First-principles data

We ran r2SCAN+rVV10 on delafossite copper tantalum nitride in R-3m, #166 and found that its hole effective mass in the heaviest direction is 0.59 mₑ, its vertical energy spacing from the valence band edge to the next band below is 0.00 eV, its closest approach in energy of the next band to the lowest conduction band in the vicinity of the CBM is 2.49 eV, its minimum splitting between the top two valence bands near the VBM is 0.00 eV and its limited electron density-of-states effective mass is 1.44 mₑ.
When ilmenite TiSnO<sub>3</sub> is calculated with r2SCAN+rVV10, the hole effective mass in the heaviest direction is 0.66 mₑ, the vertical energy spacing from the valence band edge to the next band below is 2.55 eV, the closest approach in energy of the next band to the lowest conduction band in the vicinity of the CBM is 0.07 eV and the minimum splitting between the top two valence bands near the VBM is 2.44 eV.